Computed values

r2SCAN predicts that a self-supporting film (orientation (110), thickness 1.21 nm) of NiAl (nickel monoaluminide) (Pm-3m) (6 atomic layers thick, top surface covered by an ordered oxygen overlayer at 8.6 atoms nm⁻²) (remark: not checked against measurements) has an adsorption energy per O atom (against ½ O2, negative if bound, without zero-point energy) of -3.66 eV.

r2SCAN+rVV10 on r2SCAN geometries gives interstitial Cu in amorphous La2Hf2O7 (defect charge 0, energetically preferred site of each cell, arithmetic mean over cells) (remark: not checked against measurements; a learned potential made the glass; charge or spin leaves the guest in some cells) a solution energy (against bulk Cu) of 2.22 eV and a solution energy (against a free Cu atom) of -1.91 eV.

r2SCAN+rVV10 predicts that a wurtzite-structured Ga0.67Sc0.33N(0001) thin film with molybdenum-terminated MoN(0001) top and bottom electrodes shorted together (8 cation planes thick, ordered alloy with zigzag chains of the rarer cation, NiAs-type MoN strained to fit the film, single domain, at the interface that the polarization points away from) (remark: not checked against measurements; an interface reacted) has a distance from the film's outermost cations to the electrode's first plane of 2.48 Å, a buckling of the electrode's first plane of 0.08 Å, a Bader charge of the nearer half of the electrode of 7.79 e/nm², a mean Bader charge of the film's outermost N of -1.38 e and a greatest height of the film's N beyond its outermost cations of 1.23 Å.

B2GP-PLYP-D3(BJ)//ωB97X-D3(BJ) predicts that the gas-phase dissociative ionization e⁻ + TaF4(SMe) → TaF3(SMe) + F⁺ + 2 e⁻ (remark: not checked against measurements) has a thermochemical threshold energy at 0 K of 23.36 eV.

harmonic transition-state theory on rev-vdW-DF2 gives the surface reaction CH3C(CH2)OH_ads → CH3C(CH)OH_ads + H_ads on RhAl(110), Al/Rh termination (remark: this method missed its lab check on barriers) a log10 of the forward rate constant in s⁻¹ (200 °C) of 9.2, a log10 of the forward rate constant in s⁻¹ (300 °C) of 9.8, a log10 of the forward rate constant in s⁻¹ (400 °C) of 10.2, a log10 of the backward rate constant in s⁻¹ (300 °C, per site at unit coverages) of 8.3 and a log10 of the reaction probability per collision from the gas (300 °C) of 0.0.

r2SCAN predicts that an In atom (bonded to 5 O; to 6 O without the defect; 2.52 Å from the defect) at an O vacancy (charge 0; the missing O was bonded to 3 In and 1 Ga; nearest metals In at 2.0 Å, Ga at 2.0 Å, In at 2.2 Å, In at 2.5 Å and Zn at 3.5 Å) in a-InGaZnO4 at a low density of 4.75 g/cm³ (remark: such values missed their lab check, which had only other elements; a learned potential made the glass) has a quadrupole coupling C_Q of ¹¹⁵In of 122 MHz and a field-gradient asymmetry η of 0.80.

DD-r2SCAN gives a silicon–carbon divacancy (VSi–VC) in 4H-silicon carbide (carbon and silicon sites both quasi-cubic, net magnetic moments of 1 and 0 μB for charge states -1 and -2 respectively, charge state -2 in a metastable configuration) a mass-weighted displacement ΔQ between the charge states (-1/-2) of 0.78 amu^½ Å and a largest displacement of an atom between the charge states (-1/-2) of 0.08 Å.

r2SCAN-D4//ωB97X-D3(BJ) gives the gas-phase dissociative electron attachment e⁻ + MoH(CO) → Mo(CO) + H⁻ (remark: not checked against measurements) a thermochemical threshold energy at 0 K of 2.02 eV.

r2SCAN+rVV10 gives the reaction C5H9O2* + H2 → tBuCOOH + H* at a full inhibitor layer of pivalic acid (bound by tBuCOOH + OH* → C5H9O2* + H2O; 3.6 per nm²) on amorphous Al2O3 surface bearing 7.2 OH groups per nm² (slab cell with a surface area of 1.11 nm²) (remark: this method missed its lab check on layers' densities and losses; one patch of a glass that a learned potential made; the slab has a lower form) a reaction energy (from the separated reactants to the adsorbed products) of 0.82 eV, a reaction energy (from the separated reactants to the separated products) of 2.16 eV and a desorption energy of the gaseous product of 1.34 eV.

HSE06 on r2SCAN geometries predicts that an extra Na atom in H-free amorphous silicon oxycarbide with 9% C (E_F = E_g/2 above the VBM) (remark: not checked against measurements; the glass is a bond-switching model) has a most stable charge state of 1 e.

rev-vdW-DF2//r2SCAN+rVV10 predicts that the reaction Mg* + F* + CH4(g) → Mg(CH3)* + HF(g) at a top Mg atom (originally bonded to 5 F) on MgF2(110) (A = 1.58 nm² per surface cell) (remark: not checked against measurements; a state may be metastable) has a reaction energy of the ligand's uptake of 3.47 eV.

rev-vdW-DF2 gives the (210) facet of HfSi (hafnium monosilicide) (Pnma) (outer planes as cut: Si2/Si2/Hf2/Hf2 at depths of 0.0/1.7/1.9/2.4 Å, axes: 6.9 × 3.8 × 5.2 Å) (remark: not checked against measurements) a work function of 5.1 eV.